{"compound": "PbTi2SnO6", "space_group": "P4/mmm", "method": "DFT (PBEsol)", "orientationally averaged effective hole mass (harmonic average) [m0]": 0.382}
{"compound": "ScInN2", "space_group": "R-3m", "method": "r2SCAN meta-GGA", "orientationally averaged effective hole mass (harmonic average) [m0]": 0.422}
{"compound": "YPaO4", "space_group": "I41/amd", "system": "(001) in-plane biaxial strain of +3%", "method": "r2SCAN+D3(BJ)", "orientationally averaged effective hole mass (harmonic average) [m0]": 1.111, "strain energy Es [meV/atom]": 31.05, "average in-plane normal stress (+ tensile, − compressive) [GPa]": 12.45}
{"compound": "GeZr2TiO8", "space_group": "I-4", "system": "constrained to the HfZr2TiO8 lattice", "method": "DFT (PBEsol)", "orientationally averaged effective hole mass (harmonic average) [m0]": 2.250}
{"compound": "GeSiO4", "space_group": "C2221", "system": "shear strain of +1.2% between the [010] and [100] directions", "method": "DFT (PBEsol)", "orientationally averaged effective hole mass (harmonic average) [m0]": 2.646, "strain energy Es [meV/atom]": 0.160, "shear stress τ [GPa]": 0.322}
{"compound": "Sc2GaAlO6", "space_group": "P-6m2", "system": "pressure: 4 GPa", "method": "DFT-LDA", "orientationally averaged effective hole mass (harmonic average) [m0]": 1.090}
{"compound": "Mg2ZnO3", "space_group": "P-3m1", "system": "+1.6% [1-100] uniaxial strain, lateral dimensions fixed", "method": "DFT-LDA", "remark": "doubtful", "orientationally averaged effective hole mass (harmonic average) [m0]": 1.177}
{"compound": "ScBN2", "space_group": "P3m1", "method": "LAK", "orientationally averaged effective hole mass (harmonic average) [m0]": 1.050}
{"compound": "Si2CO6", "space_group": "C2", "system": "uniaxial strain ∥ [010]: +2.4%", "method": "PBE+D3", "orientationally averaged effective hole mass (harmonic average) [m0]": 2.627}
{"compound": "boron nitride (BN)", "space_group": "P-6m2", "method": "DFT-LDA", "remark": "doubtful", "orientationally averaged effective hole mass (harmonic average) [m0]": 0.874}
{"compound": "PbSi7C8", "space_group": "P3m1", "method": "r2SCAN meta-GGA", "orientationally averaged effective hole mass (harmonic average) [m0]": 0.639}
{"compound": "SnZnTe2", "system": "sheet", "method": "DFT (PBE)", "orientationally averaged effective hole mass (harmonic average) [m0]": 0.186}
{"compound": "orthorhombic chromium vanadate", "method": "SCAN", "remark": "not the ground state; doubtful", "orientationally averaged effective hole mass (harmonic average) [m0]": 2.151}
{"compound": "SnSiGe2O8", "space_group": "P2/m", "system": "shear strain of +2.25% between the [001] and [010] directions", "method": "DFT-LDA", "orientationally averaged effective hole mass (harmonic average) [m0]": 1.431, "strain energy Es [meV/atom]": 2.235, "shear stress τ [GPa]": 3.407}
{"compound": "lead scandium antimonate (Pb2ScSbO6)", "space_group": "Amm2", "method": "LDA+U", "orientationally averaged effective hole mass (harmonic average) [m0]": 0.592}
{"compound": "K2Hg3Ge2Te8", "space_group": "C2", "method": "PBE+D3(BJ)", "remark": "doubtful: the gap is so narrow that the bands may be inverted", "orientationally averaged effective hole mass (harmonic average) [m0]": 0.817}
{"compound": "InBAsSb", "space_group": "R3m", "method": "r2SCAN meta-GGA", "remark": "doubtful: the gap is so narrow that the bands may be inverted", "orientationally averaged effective hole mass (harmonic average) [m0]": 0.082}
{"compound": "zinc-blende GaP", "space_group": "F-43m", "method": "DFT (PBEsol)", "orientationally averaged effective hole mass (harmonic average) [m0]": 0.207, "GH [GPa]": 53.23, "VRH Young's modulus [GPa]": 132.0, "elastic constant C11 [GPa]": 134.5, "elastic constant C12 [GPa]": 59.62, "observed": "hole mass = 0.67 m_e (sphalerite), shear modulus = 56 GPa (polycrystal, 298 K), Young's modulus = 139 GPa (polycrystal, 298 K), C11 = 141.2 GPa (cubic ZnS structure), C12 = 62 GPa (cubic)"}
{"compound": "Cd3Be3S5Se", "space_group": "P3m1", "system": "+2% uniaxial strain along [0001]", "method": "r2SCAN meta-GGA", "orientationally averaged effective hole mass (harmonic average) [m0]": 0.614, "strain energy Es [meV/atom]": 3.108, "uniaxial stress (tension positive) [GPa]": 2.628}
{"compound": "potassium germanium iodide (KGeI3)", "space_group": "R3m", "system": "constrained to the TlGeI3 lattice", "method": "DFT (PBEsol)", "orientationally averaged effective hole mass (harmonic average) [m0]": 0.068}
{"compound": "AgSbSSe", "space_group": "R3m", "method": "r2SCAN meta-GGA", "orientationally averaged effective hole mass (harmonic average) [m0]": 0.188}
{"compound": "Li2NbVF6", "space_group": "R3", "system": "shear strain of +3.38% between the [0001] and [11-20] directions", "method": "DFT-LDA", "remark": "doubtful", "orientationally averaged effective hole mass (harmonic average) [m0]": 2.883, "strain energy Es [meV/atom]": 1.610, "shear stress τ [GPa]": 1.531}
{"compound": "SnF4", "space_group": "I4/mmm", "method": "rev-vdW-DF2", "remark": "doubtful", "orientationally averaged effective hole mass (harmonic average) [m0]": 3.176}
{"compound": "Al5P4As", "space_group": "Imm2", "system": "uniaxial strain ∥ [100]: -3%", "method": "r2SCAN meta-GGA", "orientationally averaged effective hole mass (harmonic average) [m0]": 0.419, "strain energy Es [meV/atom]": 8.352, "uniaxial stress (tension positive) [GPa]": -4.236}